DFT results

When a Ga atom (bonded to 4 O; 3.63 Å from the defect) at interstitial H (charge +1; as a hydroxyl; nearest metals Ga at 2.3 Å, Zn at 2.4 Å, Ga at 3.3 Å, Zn at 3.3 Å and Zn at 3.4 Å) in amorphous mixed oxide of indium, gallium and zinc in the atomic proportions 1:3:2 is calculated with r2SCAN (remark: such values missed their lab check; a learned potential made the glass), the quadrupole coupling C_Q of ⁷¹Ga is -9.7 MHz and the field-gradient asymmetry η is 0.64. When the gas-phase DEA reaction H2Se + e⁻ → SeH⁻ + H is calculated with ωB97M-V//ωB97X-D3(BJ) (remark: not checked against measurements), the thermochemical threshold energy at 0 K is 1.18 eV.